First-principles data

Compound; Case; Functional; Remark; Result
bare Pt(111) surface; ordered monolayer of the alkyne C20H38 (R-C≡CH → RCC* + ½ H2, R = octadecyl), grafting density 4.28 molecules/nm², 2 per simulation cell; optB88-vdW on rev-vdW-DF2 geometries; "this kind of calculation missed its lab check; such changes were mostly too negative; noisy by about 0.05 eV; includes a rearrangement of the surface"; change in work function on coating -2.11 eV
bare Ir(111) surface; ordered monolayer of the amine C18H39N (R-NH2 → RNH2*, R = octadecyl), grafting density 3.93 molecules/nm², 1 per simulation cell; rev-vdW-DF2; "this kind of calculation missed its lab check; such changes were mostly too negative"; change in work function on coating -3.12 eV
bare Mo(110) surface; ordered monolayer of the thiol C6HF5S (R-SH → RS* + ½ H2, R = pentafluorophenyl), grafting density 2.86 molecules/nm², 1 per simulation cell; BEEF-vdW on rev-vdW-DF2 geometries; "this kind of calculation missed its lab check; such changes were mostly too negative; a packing with broken molecules is lower, so the layer may not last"; change in work function on coating 0.26 eV
bare TiN(100) surface; ordered monolayer of the sulfonic acid C10H5F17O3S (R-SO3H → RSO3* + ½ H2, R = 1H,1H,2H,2H-perfluorodecyl), grafting density 3.74 molecules/nm², 2 per simulation cell; r2SCAN+rVV10 on rev-vdW-DF2 geometries; "this kind of calculation missed its lab check; such changes were mostly too negative"; change in work function on coating 2.41 eV
bare RuAl(110); ordered monolayer of the thiol C6H5F9S (R-SH → RS* + ½ H2, R = 1H,1H,2H,2H-perfluorohexyl), 2.28 molecules per nm², 2 per cell; BEEF-vdW on rev-vdW-DF2 geometries; "this kind of calculation missed its lab check; r2SCAN+rVV10's magnetism here may be an artefact; such changes were mostly too negative"; change in work function on coating 0.06 eV
(0001) face of 4H-SiC fully covered with OH, one on each surface Si atom; ordered monolayer of the aminosilane C15H35NSi (O-H* + R-SiMe2(NMe2) → O-SiMe2R* + HNMe2, R = undecyl), grafting density 3.05 molecules/nm², 1 per simulation cell; BEEF-vdW on rev-vdW-DF2 geometries; "this kind of calculation missed its lab check; on the hexagonally stacked one of this polytype's two terraces; such changes were mostly too negative; the uncoated slab has two close forms, which differ in work function; the reference surface relaxed to a lower form"; change in work function on coating (the step in the vacuum level, with no band bending) -0.55 eV
bare Ag(111) surface; ordered monolayer of the amine C8H19N (R-NH2 → RNH2*, R = octyl), grafting density 5.56 molecules/nm², 2 per simulation cell; optB88-vdW on rev-vdW-DF2 geometries; "this kind of calculation missed its lab check; such changes were mostly too negative; noisy by about 0.05 eV; not every molecule is bonded to the surface"; change in work function on coating -1.77 eV
bare GaN(10-10) surface; ordered monolayer of the amine C18H39N (R-NH2 → RNH2*, R = octadecyl), grafting density 4.06 molecules/nm², 2 per simulation cell; optB88-vdW on rev-vdW-DF2 geometries; "this kind of calculation missed its lab check; such changes were mostly too negative; protons moved, so the layer isn't quite the equation's product"; change in work function on coating (the step in the vacuum level, with no band bending) -1.68 eV
bare tetragonal SrTiO3(001), TiO2-ended; ordered monolayer of the carboxylic acid C7H6O2 (R-COOH → RCOO* + H*, R = phenyl, H* on a surface anion), 2.2 molecules per nm², 2 per cell; BEEF-vdW on rev-vdW-DF2 geometries; "this kind of calculation missed its lab check; such changes were mostly too negative"; change in work function on coating (the step in the vacuum level, with no band bending) -1.12 eV
bare Ni(111); ordered monolayer of the phosphonic acid C2H7O3P (R-PO(OH)2 → RPO3H* + ½ H2, R = ethyl), 3.21 molecules per nm², 1 per cell; rev-vdW-DF2; "this kind of calculation missed its lab check; such changes were mostly too negative"; change in work function on coating -1.38 eV
pristine (10-10) surface of wurtzite ZnO; ordered monolayer of the thiol C7H8S (R-SH → RS* + H*, R = benzyl, H* on a surface anion), grafting density 2.98 molecules/nm², 1 per simulation cell; rev-vdW-DF2; "this kind of calculation missed its lab check; such changes were mostly too negative"; change in work function on coating (the step in the vacuum level, with no band bending) -1.08 eV